First-principles data

formula	space group	case	functional	remark	result
Zr + Os system (two neutral atoms in free space)	-	zero of energy at infinitely separated atoms, lowest electronic state obtained	scalar-relativistic LDA	not checked against measurements	interaction energy (0.8 Å apart) 619.5 eV; interaction energy (0.9 Å apart) 366.5 eV; interaction energy (1 Å apart) 217.2 eV
monoclinic Ga2O3	-	V(O)-V(O), O sites with 3 Ga ligands, mean bond length 1.91 Å, and 3 Ga ligands, mean bond length 1.87 Å, net spin moment 1 μB when the charge is +3 and 0 μB when it is +2, metastable geometry at charge +3	DD-r2SCAN + one-dimensional multiphonon theory with HSE06 coupling	one charge is never the lowest (negative U); the pair isn't bound at some charges; the host also self-traps holes; the repulsion is overstated; such values missed their lab check badly, and real capture can be far faster	direct multiphonon capture cross-section at 300 K (hole capture at charge +2) 3.5e-24 cm²
gaseous RuI2	-	-	PBE0-D3(BJ)	spin-orbit coupling is treated only roughly	dipole moment 0.00 D; HOMO energy -7.44 eV; theoretical HOMO-LUMO gap 3.32 eV; zero-point energy 3.0 kJ/mol; standard entropy at 298 K 327 J/(mol K); harmonic wavenumber of the strongest infrared band 275 cm-1
the gas-phase dissociative ionization e⁻ + NiCp → Ni + Cp⁺ + 2 e⁻	-	-	CCSD(T)//ωB97X-D3(BJ)	not checked against measurements	thermochemical threshold energy at 0 K 11.66 eV
the reactant complex of the gas-phase ligand exchange IrF6 + BH3 → IrHF5 + BH2F	-	quartet	ωB97X-D3(BJ)	-	B-F distance (bond that the reaction forms) 1.41 Å; B-F Mayer bond order (bond that the reaction forms) 0.80
4H-SiC	P6_3mc, No. 186	Pt(i) center, ground-state configuration in each charge state	DD-r2SCAN	not checked against measurements	transition level above valence band (+1/0) 1.25 eV; pressure coefficient of the transition level's height above the valence band (+1/0) 4 meV/GPa; pressure coefficient of the transition level's depth below the conduction band (+1/0) -1 meV/GPa
gaseous Te(iPr)F	-	name: fluoro(isopropyl)tellurium	PBE0-D3(BJ)//ωB97X-D3(BJ)	not checked against measurements	vertical ionization energy 8.19 eV; adiabatic ionization energy 8.12 eV; vertical electron affinity 0.31 eV; adiabatic electron affinity 1.02 eV; anion vertical detachment energy 1.92 eV
Au4Al	P2_13, No. 198	r2SCAN-relaxed structure	r2SCAN	-	product ρλ of resistivity and mean free path (constant mean free path) 21.6 ×10⁻¹⁶ Ω m²